Calculated properties

1. W2MoTeO12 (P1, #1): GGA-PBEsol (remark: doubtful: the cell and its end members may not have kept one structure) E_mix (ref. WMoO6 and WTeO6, both P21) 1.814 meV per atom